Calculated properties

According to MS1, SrYAgSSe2 (space group #63) has an orientationally averaged effective hole mass (harmonic average) of 0.549 mₑ.
At the GAM level, an isolated sheet of Hf3Pt2Se10 (space group #12) (1L) shows an orientationally averaged effective hole mass (harmonic average) of 0.390 mₑ.